First-principles data

H interstitial in low-density amorphous InGaZnO4 (5.53 g/cm³), structure 8, 168 atoms per cell by r2SCAN + transition-state theory (remark: a learned potential made the glass; not checked against measurements) → ratio of proton to deuteron diffusivity at 100 °C 2.3, ratio of proton to deuteron diffusivity at 200 °C 2.3, ratio of proton to deuteron diffusivity at 300 °C 2.1, ratio of proton to deuteron diffusivity at 400 °C 1.9